Calculated properties

According to BEEF-vdW, Ir₄Pt₆Ni₂CuAu₃ (P1) (at 1.5 GPa) has a cell volume per atom of 15.2 A^3/atom.
At the rVV10 level, C₈H₂₈F₆N₂O₄V₂ (P-1) (at 1 GPa) shows a cell volume per atom of 8.3 A^3/atom.
According to HSE06, InAl₂B₂As₅ (P1) (P1 order with 63% unlike pairs) has a cell volume per atom of 19.6 A^3/atom.
According to PET-OMat-S (machine-learned potential), Cu₂ZnTiS₂Se₂ (Fmm2) has a cell volume per atom of 20.8 A^3/atom.
At the HSE06 level, YNiSi (I4₁md) shows a cell volume per atom of 18.0 A^3/atom.
At the PBEsol+D3(BJ) level, MgCdS₂ (P-4m2) shows a cell volume per atom of 23.4 A^3/atom.
According to SevenNet-0 (machine-learned potential), TiCu₅Au₄ (C2/m) has a cell volume per atom of 14.9 A^3/atom.
According to PET-OMat-S (machine-learned potential), Ti₂TaAl₃ (Cmmm) has a cell volume per atom of 16.4 A^3/atom.
At the LDA level, NiCo₃Si₈ (Cmmm) shows a cell volume per atom of 12.3 A^3/atom.
At the r2SCAN level, Tl₃Bi₃Te₅Se (Cm) shows a cell volume per atom of 35.2 A^3/atom.
At the SevenNet-0 (machine-learned potential) level, Hf₂CoSi₂ (C2/m) (+3% biaxial strain in the (001) plane) shows a cell volume per atom of 16.1 A^3/atom.
According to rVV10, SiH₄ (I-43m) (remark: doubtful: two programs disagree under rVV10) has a cell volume per atom of 12.7 A^3/atom.